Compound; System; Theory; Remark; Result
β-Si3N4(0001) with surface densities of 6.0 nm⁻² for NH2 and 6.0 nm⁻² for NH; band of the rock of NH2 bonded to Si (one mode per cell) at the reacting site after the step N-H* + SiMe3Cl → N-SiMe3* + HCl, 1.5 nm² cell; rev-vdW-DF2; "not checked against measurements; the product may have lower forms"; out-of-plane IR intensity per cell 3.9 km/mol
α-cristobalite SiO2(101) with 4.9 single silanols per nm²; band of the O-H stretch of hydrogen-bonded OH bonded to Si (one mode per cell) at the reacting site before the step O-HfCl3* + N2H4 → O-HfCl2(NHNH2)* + HCl (earlier: HfCl4 binds at O-H and loses Cl as HCl), 1.6 nm² cell; PBEsol; "not checked against measurements; rough, from few k-points"; in-plane infrared intensity Ix + Iy per cell 790 km/mol
amorphous InGaZnO4 slab bearing 6.9 OH per square nanometer of surface; "band of the skeletal bend at N bonded to two C and Si (mixed with the torsion of CH3 bonded to C; skeletal bend at CH2 bonded to C and N; the 3rd highest in wavenumber of 3 such; one mode per cell) at the reacting site before the step O-SiH2(NEt2)* + H2O → O-SiH2(OH)* + HNEt2 (earlier: SiH2(NEt2)2 binds at O-H and loses NEt2 as HNEt2), 1.2 nm² cell"; rev-vdW-DF2; "not checked against measurements; one small patch, and a learned potential made the glass"; out-of-plane IR intensity per cell 0.6 km/mol
hydroxyl-covered (0001) face of alpha-Al2O3 with 15.3 bridged OH groups/nm²; "band of the torsion of CH3 bonded to Si (mixed with the skeletal bend at OH bonded to two Al; skeletal bend at Al bonded to six O; 4 modes per cell) at the reacting site before the step O-SiMe3* + Al2Me6 → O-Al2Me5* + SiMe4 (earlier: SiMe3(NMe2) binds at O-H and loses NMe2 as HNMe2), 1.4 nm² cell"; r²SCAN+rVV10; "not checked against measurements; less sure, as it couples to atoms that were held"; out-of-plane IR intensity per cell 11 km/mol